First-principles data

| formula | case | theory | remark | result |
|---|---|---|---|---|
| the reaction HCHO* → CH2* + O* on Mo(110) precovered with 10.7 F per nm² | 1.12 nm² cell | harmonic transition-state theory on r2SCAN+rVV10//rev-vdW-DF2 | the same calculation in rev-vdW-DF2 missed its lab check on clean surfaces' barriers; the layer rearranges into a higher form than its reference, and a lower one may exist; the layer has a lower arrangement that the search missed | log10 of the forward rate constant in s⁻¹ (200 °C) 7.8; log10 of the forward rate constant in s⁻¹ (300 °C) 8.8; log10 of the forward rate constant in s⁻¹ (400 °C) 9.5; log10 of the backward rate constant in s⁻¹ (300 °C, per site at unit coverages) -6.9 |
| the reaction CH3C(O)2CHC(CH2)O* + O* → CH3C(O)2CHC(CH)O* + OH* on Ir(100) | - | harmonic transition-state theory on rev-vdW-DF2 | this method missed its lab check on barriers | log10 of the forward rate constant in s⁻¹ (200 °C, per site at unit coverages) 1.4; log10 of the forward rate constant in s⁻¹ (300 °C, per site at unit coverages) 3.4; log10 of the forward rate constant in s⁻¹ (400 °C, per site at unit coverages) 4.8; log10 of the backward rate constant in s⁻¹ (300 °C, per site at unit coverages) 2.8 |